DFT results

PBE0-D3(BJ)//ωB97X-D3(BJ) predicts that gaseous CuCl(C2H4) (name: chloro(ethylene)copper) (remark: not checked against measurements; the double hybrid and the other functionals disagree) has an adiabatic ionization energy of 9.34 eV. r²SCAN+rVV10 gives a top Al atom (originally bonded to 5 F) carrying 1 hfac (the surface has 1 F fewer) on (01-12) surface of α-AlF3 at its pentacoordinate site (surface area of 1.92 nm² per cell) a net Bader charge on the Al atom of 2.66 e, a sum of the Bader charges of the ligands of -0.85 e, a Δz(Al), outward positive of 0.19 Å, a d_min(Al–surface) of 1.79 Å and a residual coordination number of the Al atom to the surface of 5.